{"compound": "SiH3(NiPr2) on TiN(111) covered by a full layer of O at the positions the next N atoms would take", "system": "adsorbed without dissociation, 1.08/nm²", "method": "r2SCAN+rVV10", "remark": "an idealized termination; at best metastable, as a reacted form is lower in r2SCAN+rVV10; a bond of the surface opens", "shortest bond from adsorbate N to surface Ti [angstrom]": 2.16, "largest Si-N bond length change, adsorbed minus free molecule [angstrom]": 0.117, "largest C-N bond length change, adsorbed minus free molecule [angstrom]": 0.078, "largest Si-H bond length change, adsorbed minus free molecule [angstrom]": -0.013}